Calculated properties

A Ge_As center (next to 3 Pd and 6 Y) in trigonal AsPdY [P31m] (site fraction 1/9) was studied in HSE (remark: doubtful: it includes the strain energy of another functional's geometry), where its ΔE_sub equals 1.0 eV.
A V_Nb× center in rhombohedral HfNb2Ta2 [R-3m] (simulation box of 35 atoms) was studied in MGGAC, where its mean density of states in a window of roughly ±0.4 eV centred on EF equals 1.170 states/eV per atom.
Within r²SCAN, triclinic Al12Hf4Sc3Zr [P1] is found to have a volume per atom of 18 Å³ per atom.
Within MACE-MPA-0 (machine-learned potential), a V_Ge× center (site 5 of 5) in monoclinic CGe5Si6 [Pm] (24-atom simulation cell, with respect to the elemental phases) is found to have an E_form of 1.7 eV.
tetragonal AgAu3Ba2Ga4 [P-4m2] was studied in HSEsol, where its mean density of states in a window of roughly ±0.4 eV centred on EF equals 0.464 states/eV per atom.
tetragonal Al3CuRu (110) [I4mm] (4.4 Å slab) was studied in LDA (remark: doubtful: it includes the strain energy of another functional's geometry), where its specific surface energy equals 1.8 J m-2.
A Cd_Hg center (site 1 of 2) in tetragonal Hg3MgTe4 [I-42m] (site fraction 1/12) was studied in r²SCAN, where its length of lattice vector a equals 6.551 Å, its c lattice constant equals 13.06 Å, its mean distance between the dopant and its 4 nearest neighbours equals 2.838 Å and its ΔV_atom/V_atom equals -0.038 %.
triclinic Al11Cu6GaIr6 [P1] (closely spaced dopants) was studied in GGA-PBEsol, where its mean density of states in a window of roughly ±0.4 eV centred on EF equals 0.097 states/eV per atom.
The (001) surface of La3Ag3In [P-1] (14.6 Å film) was studied in vdW-DF3-opt1, where its work function φ equals 3.3 eV.
Within rev-vdW-DF2, Bi substituting for Te (site 3 of 3) in HfZr2Se3Te3 [P3m1] (1 in 12) is found to have a mean density of states in a window of roughly ±0.4 eV centred on EF of 0.295 states/eV per atom.
Within HSE12s, the (110) surface of RhPt [I41/amd] (9.5 Å film) is found to have a computed E_gap of 0.0 eV.
The (001) surface of KCuS [Pnma] (12.4 Å film) was studied in GGA-PBEsol, where its specific surface energy equals 0.4 J m-2.
orthorhombic CoSi2Ti3 (100) [Pnnm] (12.6 Å slab) was studied in AM05, where its mean density of states in a window of roughly ±0.2 eV centred on EF equals 0.785 states/eV per atom, its spin polarization near the Fermi level equals -0.68 % and its max. atomic spin moment ms equals 0.912 μ_B.
Within HSE, a neutral V vacancy in Zr3V2Ge3 [P63/mcm] (32-atom cell) is found to have a mean density of states in a window of roughly ±0.4 eV centred on EF of 0.425 states/eV per atom.
Within r2SCAN+rVV10, monoclinic F8Ni2Pt (001) [C2/m] (12.5 Å slab) (remark: not the ground state) is found to have an EA of 5.6 eV.
Sn substituting for Ge in Ti4GeN3 [P63/mmc] (25% Sn) was studied in LDA, where its mean density of states in a window of roughly ±0.4 eV centred on EF equals 0.466 states/eV per atom.